Calculated properties

At the r²SCAN+rVV10 level, a 6-atom Mn cluster on Ag(111) (lowest heaped or upright form) shows a minimum Mn–Mn distance within the cluster of 2.59 angstrom, a closest contact with a surface Ag atom of 2.63 angstrom, a total Bader charge of the cluster of 1.87 e, a cluster-projected net spin moment, Hirshfeld scheme of 0.2 μB and an adhesion energy relative to the free cluster frozen in its supported geometry (positive = bound) of 8.30 eV.